Calculated properties

Within PBEsol, the Pb_Ga defect in Y3Pd4Ga4 (C2/m) (1/12 substitution) is found to have a near-Fermi-level density of states (DOS, window half-width ≈ 0.4 eV) of 0.555 states/eV per atom. Au4AgIn (C2/m) was studied in PBEsol, where its near-Fermi-level density of states (DOS, window half-width ≈ 0.4 eV) equals 0.298 states/eV per atom. Within HSE06, the neutral V_Cu defect (site 1 of 3) in MgCu9In2 (C2/m) (36-site supercell) is found to have a near-Fermi-level density of states (DOS, window half-width ≈ 0.4 eV) of 0.295 states/eV per atom. A neutral Sr vacancy in Sr3LaFe4O12 (Im-3m) (40-atom cell) was studied in HSE06, where its near-Fermi-level density of states (DOS, window half-width ≈ 0.4 eV) equals 0.077 states/eV per atom and its maximum atom-resolved spin moment equals 3.641 Bohr magnetons. Within PBEsol, Hf3Zr3GaBi2 (P-62m) is found to have a near-Fermi-level density of states (DOS, window half-width ≈ 0.4 eV) of 0.428 states/eV per atom. Within r2SCAN+SOC, Hf substituting for Mo in MoP (P3m1) (1 in 18) is found to have a near-Fermi-level density of states (DOS, window half-width ≈ 0.4 eV) of 0.409 states/eV per atom. Within r2SCAN, the neutral Y_Ni defect in Y5NiPb3 (P63/mcm) (36-site supercell) is found to have a near-Fermi-level density of states (DOS, window half-width ≈ 0.4 eV) of 0.737 states/eV per atom. The neutral Zn_Zr defect in Zr2Zn3Al3 (Pmmm) (32-site supercell) was studied in PBEsol, where its near-Fermi-level density of states (DOS, window half-width ≈ 0.4 eV) equals 0.342 states/eV per atom. Within HSE06, the Ca_Rh defect in Ti2Rh (I4/mmm) (1/9 substitution) is found to have a near-Fermi-level density of states (DOS, window half-width ≈ 0.4 eV) of 0.466 states/eV per atom. Within PBEsol, Zr2Ti2CrN5 (I4mm) (remark: not the ground state) is found to have a near-Fermi-level density of states (DOS, window half-width ≈ 0.4 eV) of 0.383 states/eV per atom, an electron spin polarization in an energy window around E_F of -2.72 % and a maximum atom-resolved spin moment of 2.161 Bohr magnetons. The Bi_Se defect (site 3 of 4) in Hf3TiSe4Te4 (P3m1) (1/12 substitution) was studied in r2SCAN+D3(BJ), where its near-Fermi-level density of states (DOS, window half-width ≈ 0.4 eV) equals 0.337 states/eV per atom. The Ni_Ag defect (12-fold site) in Ag3Cu4 (I4/mmm) (1/15 substitution) was studied in PBEsol, where its near-Fermi-level density of states (DOS, window half-width ≈ 0.4 eV) equals 0.317 states/eV per atom. Hf substituting for Zr in ZrRh3Zn2 (P-3m1) (1 in 6) was studied in LDA, where its near-Fermi-level density of states (DOS, window half-width ≈ 0.4 eV) equals 0.373 states/eV per atom. W2TiMoSe8 (Pmm2) was studied in r2SCAN+SOC, where its near-Fermi-level density of states (DOS, window half-width ≈ 0.4 eV) equals 0.292 states/eV per atom. Within HSE06, the neutral V_Sn defect in Cd3SnSe4 (P4/mmm) (32-site supercell) is found to have a near-Fermi-level density of states (DOS, window half-width ≈ 0.4 eV) of 0.112 states/eV per atom. Cu4In3Sn (Pmm2) was studied in AM05, where its near-Fermi-level density of states (DOS, window half-width ≈ 0.4 eV) equals 0.321 states/eV per atom. Within PBEsol, a neutral N interstitial in TaFePt14 (P4/mmm) (32-atom cell) is found to have a near-Fermi-level density of states (DOS, window half-width ≈ 0.4 eV) of 0.995 states/eV per atom, an electron spin polarization in an energy window around E_F of -2.73 %, a total spin moment m_s of the cell of 8.361 Bohr magnetons and a maximum atom-resolved spin moment of 3.235 Bohr magnetons. Within HISS, the Lu_Y defect in MgYAu4Zn2 (R-3m) (1/4 substitution) is found to have a near-Fermi-level density of states (DOS, window half-width ≈ 0.4 eV) of 0.297 states/eV per atom. The Mg_In defect (next to 4 In and 8 Zr) in Zr5In3 (Cmmm) (with 8.33% magnesium) was studied in r2SCAN, where its near-Fermi-level density of states (DOS, window half-width ≈ 0.4 eV) equals 0.879 states/eV per atom. Within HSE06, the K_La defect (9-fold site) in La2Pt2Ge3 (P21/m) (1/8 substitution) is found to have a near-Fermi-level density of states (DOS, window half-width ≈ 0.4 eV) of 0.277 states/eV per atom. Within HSE06, Y6PAs5 (C2/m) is found to have a near-Fermi-level density of states (DOS, window half-width ≈ 0.4 eV) of 0.061 states/eV per atom. The neutral W_Nb defect in NbW2 (P-3m1) (36-site supercell) was studied in PBEsol, where its near-Fermi-level density of states (DOS, window half-width ≈ 0.4 eV) equals 0.462 states/eV per atom. The neutral V_As defect in B6N3P2As (P3m1) (48-site supercell) was studied in v2-sregTM, where its near-Fermi-level density of states (DOS, window half-width ≈ 0.4 eV) equals 0.081 states/eV per atom. Within rev-vdW-DF2, the neutral V_Hf defect (12-fold site) in Hf6GaBi2 (P-62m) (27-site supercell) is found to have a near-Fermi-level density of states (DOS, window half-width ≈ 0.4 eV) of 0.623 states/eV per atom.